Ba3NTe [Imma] was studied in DFT (r2SCAN), where its cell volume per atom equals 37.8 Å³/atom.

Within HSEsol, Ba2CaO2I2 [I4/mmm] is found to have a cell volume per atom of 26.5 Å³/atom.

Zr4CuC2 [P63/mmc] was studied in DFT (r2SCAN), where its cell volume per atom equals 16.5 Å³/atom.

Within r2SCAN+rVV10, Te7O6F30 [P-1] is found to have a cell volume per atom of 13.1 Å³/atom.

VW2Ni4Pt2 [Immm] was studied in DFT (r2SCAN), where its cell volume per atom equals 12.9 Å³/atom.

Within r2SCAN+rVV10, L12 Cu3Ag [Pm-3m] is found to have a cell volume per atom of 12.8 Å³/atom.

AuGaO2 [P63/mmc] was studied in DFT (r2SCAN), where its cell volume per atom equals 12.0 Å³/atom.

Within DFT (r2SCAN), OsSbO4 [C2/c] is found to have a cell volume per atom of 12.7 Å³/atom.

Within DFT (r2SCAN), YAgO2 [R-3m] is found to have a cell volume per atom of 16.5 Å³/atom.

Within DFT (r2SCAN), calcium magnesium nitride [P-3m1] is found to have a cell volume per atom of 13.1 Å³/atom.

TaMoTe2S2 [P-3m1] was studied in optB86b-vdW, where its cell volume per atom equals 22.1 Å³/atom.

Within DFT (r2SCAN), LiRh2O4 [P21/c] is found to have a cell volume per atom of 10.3 Å³/atom.

Within r2SCAN+rVV10, Sr8Bi3SbTe2 [Pm] is found to have a cell volume per atom of 40.4 Å³/atom.

InOCl [Pmmn] was studied in rev-vdW-DF2, where its cell volume per atom equals 19.8 Å³/atom.

Y3Al3Ti2O12 [Ia-3d] was studied in DFT (r2SCAN), where its cell volume per atom equals 11.5 Å³/atom.

Ir5Si3 [R-3m] was studied in DFT (r2SCAN), where its cell volume per atom equals 14.3 Å³/atom.

Ir3Si7 [Im-3m] was studied in DFT (r2SCAN), where its cell volume per atom equals 14.8 Å³/atom.

Sn3WO6 [R3] was studied in rev-vdW-DF2, where its cell volume per atom equals 17.5 Å³/atom.

Within r2SCANh, PbCu16In8B7Se31Cl [P1] is found to have a cell volume per atom of 21.2 Å³/atom.

WMoNi2P4 [Pmmn] was studied in DFT (r2SCAN), where its cell volume per atom equals 13.4 Å³/atom.

Within DFT (PBEsol), bismuth diselenide [P-3m1] is found to have a cell volume per atom of 26.0 Å³/atom.

Within DFT (r2SCAN), MoCoSi [Pnma] is found to have a cell volume per atom of 12.4 Å³/atom.

Ba5Sb4Te3 [I4/mmm] was studied in r2SCAN+rVV10, where its cell volume per atom equals 38.9 Å³/atom.

Within r2SCAN+rVV10, Sr2Ca2Be3(SO4)F12 [P1] is found to have a cell volume per atom of 11.9 Å³/atom.